Within r²SCAN+U, K₇CuTa₈O₂₄ (P4mm) is found to have a calculated density of 7.09 g cm⁻³ and an energy relative to competing phases of 30 meV/atom.